First-principles data

crystal & space group & method & bulk modulus B [GPa] \\
\hline
Sr3AgAu3 & C2/m, monoclinic & r²SCAN & 46 \\
BaBiAuTe3 & P21/m & r2SCAN+rVV10 & 35 \\
MnRh5Ir2 & I4/mmm, tetragonal & r²SCAN & 262 \\
Y3Fe8Co & R-3m, rhombohedral & r²SCAN & 114 \\
Ba2Sm2Fe4O11 & Cmmm, orthorhombic & r2SCAN+U & 160 \\
YBiS3 & P21/m, monoclinic & r2SCAN+rVV10 & 35 \\
TlEuMo2O8 & Pbcn, orthorhombic & r²SCAN & 38 \\
Sc5Zr4Ag & P4/mmm, tetragonal & r²SCAN & 73 \\
SrAg5 & P6/mmm, hexagonal & r²SCAN & 70 \\
HfTi2NiRh2Al3 & Amm2, orthorhombic & r²SCAN & 166 \\
La3Sc2Se7 & C2/m, monoclinic & r2SCAN+rVV10 & 67 \\
Sc3NiCu2Al3 & P-62m & r²SCAN & 109 \\
BaLaAgTe3 & P21/m & r2SCAN+rVV10 & 35 \\
CaCoSi2O6 & C2/c, monoclinic & r2SCAN+U & 119 \\
ordered CaPtIn0.5Ga1.5 & Cm, monoclinic & r²SCAN & 72 \\
MnSb3 & Im-3 & r2SCAN+rVV10 & 42 \\
ScPt2Ge & Cmcm, orthorhombic & r²SCAN & 171 \\
ordered La2Mg0.5Zn2.5 & P4/mmm, tetragonal & r²SCAN & 49 \\
LaPt3As & P4/nmm & r²SCAN & 153 \\
La4Sn2Bi & I-42d, tetragonal & r²SCAN & 50 \\
PbC10N2H8Br2 & C2/m, monoclinic & r2SCAN+rVV10 & 18 \\
Cr3Rh4Ge & I4/mmm, tetragonal & r²SCAN & 198 \\
CaY2Zn6 & P6/mmm, hexagonal & r²SCAN & 64 \\
YRu2Ge2B & P4/mmm & r²SCAN & 171 \\
Bi6TiO8(PO4)2 & C2, monoclinic & r²SCAN & 60 \\
CuCrZrS4 & Imma, orthorhombic & r²SCAN & 90 \\
Ca2MgPt2Ga3 & Cm, monoclinic & r²SCAN & 64 \\
ordered Hf0.5Ti0.5SiO4 & I-4m2, tetragonal & r²SCAN & 237 \\
ordered Ca3BiAs0.5P0.5 & P21/c, monoclinic & r2SCAN+rVV10 & 40 \\
Ba2ZnGaN & P21/m & r2SCAN+rVV10 & 38 \\
AgBiOS & P4/nmm, tetragonal & r²SCAN & 86 \\
RhPdSn2 & Pmc21, orthorhombic & r²SCAN & 116 \\